First-principles data

We ran DFT (PBEsol) on NbVN2 (Pmm2, no. 25) and found that its bulk elastic modulus is 339 GPa.
We ran PBEsol+U on Zn2SnSiO6 (R3) and found that its atomic volume is 9.7 Å³/atom.
When MnCo (P-6m2, no. 187) is calculated with SCAN, the N(E) within ~0.2 eV of E_F is 1.273 states/eV per atom and the mean Fermi velocity ⟨v_F⟩ is 3.203 10⁵ m/s.
When ZrTaF6 (Fm-3m, no. 225) is calculated with PET-OMat-S (machine-learned potential) (remark: without LO-TO splitting), the highest optical phonon frequency at Γ is 464 cm⁻¹.